First-principles data

## the reaction CH3CH(CH2)NC(CH2)NCH(CH3)CH3* → CH3CH(CH3)NC(CH2)NCH(CH2)CH2* + H* on Ni/Si-terminated NiSi(010) (axes b < a < c)
harmonic transition-state theory on rev-vdW-DF2 results
remark: this method missed its lab check on barriers
log10 k$_b$ (s⁻¹ per site, unit coverages) at 300 °C: 7.6

## Si$_3$H$_8$* → SiH$_3$SiH$_2$* + SiH$_3$* step on Si-terminated CoSi$_2$(111) already holding 3.6 CO* per nm², 1.12 nm² surface supercell
harmonic transition-state theory on RPBE//rev-vdW-DF2 results
remark: an adsorbed state may be short-lived
log10 k$_b$ (s⁻¹ per site, unit coverages) at 300 °C: -2.8

## reaction H$_2$* → 2 H* on N(CH$_3$)$_2$-precovered (3.0 nm⁻²), Al/Rh-terminated RhAl(110), 1.01 nm² surface supercell
harmonic transition-state theory on rev-vdW-DF2 results
remark: this method missed its lab check on clean surfaces' barriers
log10 k$_b$ (s⁻¹ per site, unit coverages) at 300 °C: 6.1
log10 of the reactive sticking coefficient at 300 °C, neglecting site blocking by the layer: -0.1

## CH$_3$NCH* dissociating to CH$_3$N* + CH* on Al/Cu-terminated θ-CuAl$_2$ (101)
harmonic transition-state theory on r²SCAN+rVV10//rev-vdW-DF2 results
remark: the same calculation in rev-vdW-DF2 missed its lab check on barriers; a lower path, on which other bonds change too, may exist; a lower minimum than the products' lies just after the saddle
log10 k$_b$ (s⁻¹ per site, unit coverages) at 300 °C: -2.9

## CO(ads) → C(ads) + O(ads) on Mo(110) covered with 8.9 Cl atoms nm⁻², 1.12 nm² surface supercell
harmonic transition-state theory on rev-vdW-DF2 results
remark: this method missed its lab check on clean surfaces' barriers; the surface itself rearranges; the layer rearranges into a higher form than its reference, and a lower one may exist; the barrier may be too high, as the path starts above the reactants' lowest state
log10 k$_b$ (s⁻¹ per site, unit coverages) at 300 °C: -11.1

## the reaction Co(CH3CH(CH3)NCHCNCH(CH3)CH3)* → Co* + CH3CH(CH3)NCHCNCH(CH3)CH3* on Co/Si-terminated CoSi(100) precovered with 12.8 Si per nm², 1.56 nm² cell
harmonic transition-state theory on r²SCAN+rVV10//rev-vdW-DF2 results
remark: the same calculation in rev-vdW-DF2 missed its lab check on clean surfaces' barriers; the surface itself rearranges; the layer rearranges into a higher form than its reference, and a lower one may exist; the path may rise further; only an estimate, as no saddle converged; the slab's lower magnetic state isn't used
log10 k$_b$ (s⁻¹ per site, unit coverages) at 300 °C: 0.6

## reaction of adsorbed H$_2$ with adsorbed F to give adsorbed HF and adsorbed H on Ir(211) pre-covered with 14.6 F atoms per nm², 1.09 nm² surface supercell
harmonic transition-state theory on optB88-vdW//rev-vdW-DF2 results
remark: the same calculation in rev-vdW-DF2 missed its lab check on clean surfaces' barriers; an adsorbed state may be short-lived; the layer rearranges into a lower form than its reference; the layer has a lower arrangement that the search missed; the layer rearranges into a higher form than its reference, and a lower one may exist
log10 k$_b$ (s⁻¹ per site, unit coverages) at 300 °C: -2.1

## the reaction Si3H8* → SiH3SiHSiH3* + H* on Si-terminated IrSi(011) (axes b < a < c) precovered with 7.6 Si per nm², 1.57 nm² cell
harmonic transition-state theory on RPBE//rev-vdW-DF2 results
log10 k$_b$ (s⁻¹ per site, unit coverages) at 300 °C: 2.2
log₁₀ of the surface reaction probability per collision from the gas phase at 300 °C: -9.9

## TaF* → Ta* + F* on TaSi$_2$(10$\bar{1}$2), Si termination, Cl precoverage 3.9 nm⁻², 1.53 nm² surface supercell
harmonic transition-state theory on rev-vdW-DF2 results
remark: this method missed its lab check on clean surfaces' barriers; an adsorbed state may be short-lived
log10 k$_b$ (s⁻¹ per site, unit coverages) at 300 °C: 11.3

## the reaction HF* + O* → OH* + F* on Rh(100)
harmonic transition-state theory on rev-vdW-DF2 results
remark: this method missed its lab check on barriers; a lower minimum than the products' lies just after the saddle; the saddle is mainly another motion than the bond's breaking
log10 k$_b$ (s⁻¹ per site, unit coverages) at 300 °C: 9.6

## reaction TiO(CH3CH(CH3)O)3* → Ti(CH3CH(CH3)O)3* + O* on N/Ti-terminated TiN(100)
harmonic transition-state theory on optB88-vdW//rev-vdW-DF2 results
remark: the same calculation in rev-vdW-DF2 missed its lab check on barriers; a lower minimum than the products' lies just after the saddle
log10 k$_b$ (s⁻¹ per site, unit coverages) at 300 °C: 6.8

## reaction Al(EtCp)I* → AlI* + (EtCp)* on Al-terminated NiAl(100)
harmonic transition-state theory on rev-vdW-DF2 results
remark: this method missed its lab check on barriers; the barrier may be far too high, as the path may not begin at the reactant's lowest pose
log10 k$_b$ (s⁻¹ per site, unit coverages) at 300 °C: 0.7

## reaction Co(tmeda)Cl* → CoCl* + tmeda* on Co(0001), tmeda: tetramethylethylenediamine
harmonic transition-state theory on RPBE//rev-vdW-DF2 results
remark: no saddle, and the path may rise further
log10 k$_b$ (s⁻¹ per site, unit coverages) at 300 °C: 8.1

## elementary step Zn(C$_2$H$_5$)(acac)* → Zn(C$_2$H$_5$)* + acac* over the Pt(111) slab, acac: acetylacetonate
harmonic transition-state theory on optB88-vdW//rev-vdW-DF2 results
remark: the same calculation in rev-vdW-DF2 missed its lab check on barriers
log10 k$_b$ (s⁻¹ per site, unit coverages) at 300 °C: 13.1
log₁₀ of the surface reaction probability per collision from the gas phase at 300 °C: 0.0

## elementary step MoOCl$_3$* → MoOCl$_2$* + Cl* on the Si-terminated (110) surface of Mo$_3$Si at a preadsorbed Si coverage of 17.7 nm⁻², 1.35 nm² surface supercell
harmonic transition-state theory on RPBE//rev-vdW-DF2 results
remark: the surface itself rearranges; the layer rearranges into a higher form than its reference, and a lower one may exist; the search may have missed a lower arrangement of the layer; only an estimate, as no saddle converged
log10 k$_b$ (s⁻¹ per site, unit coverages) at 300 °C: 3.9
log₁₀ of the surface reaction probability per collision from the gas phase at 300 °C: -0.1

## the reaction Si3H8* → SiH3SiH2* + SiH3* on Si-terminated NiSi2(111) precovered with 8.7 Cl per nm², 1.15 nm² cell
harmonic transition-state theory on optB88-vdW//rev-vdW-DF2 results
remark: the same calculation in rev-vdW-DF2 missed its lab check on clean surfaces' barriers; the surface itself rearranges; the layer rearranges into a higher form than its reference, and a lower one may exist; an adsorbed state may be short-lived; no saddle, and the path may rise further
log10 k$_b$ (s⁻¹ per site, unit coverages) at 300 °C: 4.9